First-principles data

Crystal & Space group & Case & Functional & Average distance from Si to its 3 nearest neighbors [Å] \\
\hline
La₂Pt₂SiGe & Pmm2, #25 & superlattice with 2/2 periodicity & r2SCAN & 2.432 \\